Q: What does HSE06+D3(BJ)-ATM give for hexagonal Ba$_3$BAsO$_3$ (P6$_3$/mmc)?
A: The calculated largest energy gap near the Fermi level is 2.311 eV and the calculated energy gap between occupied and unoccupied states is 2.311 eV.

Experimentally, bulk Al2O3 (sapphire, R-3c) has a band gap of 9.0 eV (300 K).
Task: estimate the PBE0@PBE result for the (110) surface of θ-Al2O3 (C2/m) (11.4 Å film).
Answer: calculated lowest direct bandgap 5.843 eV

Q: What does DFT-PBEsol give for the (11$\bar{2}$0) facet of trigonal ZrTaNb$_2$N$_4$ (P3m1) (thickness t = 6.0 Å)?
A: The work function is 3.9 eV.

Task: estimate the optB88-vdW result for the (100) surface of PtNiGe2 (Pmn21) (5.5 Å film) (remark: doubtful: it includes the strain energy of another functional's geometry).
Answer: surface energy 1.4 J/m²

Task: estimate the RPBE+D3 result for orthorhombic ordered Si$_{1.5}$Ge$_{0.5}$C (Imm2).
Answer: density of states within about 0.2 eV of the Fermi energy 0.135 states/eV per atom

Task: estimate the DFT-PBE result for a neutral zirconium vacancy defect in orthorhombic ZrTaIr$_2$Si$_2$ (Pmn2$_1$) (24-site supercell).
Answer: density of states within about 0.4 eV of the Fermi energy 0.564 states/eV per atom

Task: estimate the r2SCAN+rVV10 result for a 2D form of monoclinic SnPtS$_2$Se$_2$ (C2/m) (N = 2 layers).
Answer: CBM depth below vacuum 5.0 eV

Q: What does SevenNet-0+D3(BJ) (machine-learned potential) give for Tl3Al2GaSe5Te (Cm)?
A: The Hill-averaged shear modulus G$_H$ is 9.93 GPa, the modulus of elasticity (Hill average) is 26.14 GPa, the ω$_{max}$(Γ) of the simulation cell is 384.6 1/cm, the mixing enthalpy with respect to Cm Tl$_3$Ga$_3$Se$_5$Te and Cm Tl$_3$Al$_3$Se$_5$Te is -10.86 meV per atom and the Poisson's ratio (Hill) is 0.317.

Task: estimate the DFT-r2SCAN result for the (101) facet of tetragonal Ni$_2$TlSe$_2$ (I4/mmm) (thickness t = 3.7 Å) (remark: doubtful: it includes the strain energy of another functional's geometry).
Answer: surface energy 0.4 J/m²

In experiments on In (I4/mmm), the mean surface energy is 0.63 J/m² (generally measured just below melting point).
Task: estimate the SCAN result for the (001) surface of In (Cmce) (12.6 Å film) (remark: doubtful: it includes the strain energy of another functional's geometry).
Answer: surface energy 0.5 J/m²

Task: estimate the DFT (LDA) result for the (001) facet of monoclinic Ga$_2$Al$_2$GeO$_8$ (C2/m) (thickness t = 22.9 Å).
Answer: IP 7.0 eV

Q: What does DFT-PBE give for monoclinic digallium tritelluride (Ga$_2$Te$_3$) (Cc) (remark: doubtful)?
A: The Poisson's ratio (Hill) is 0.212.